Computed values

PBE predicts that Pb2LaBiO6 (space group P4/mmm) has a DOS within ~0.2 eV of E<sub>F</sub> of 0.247 states/eV per atom.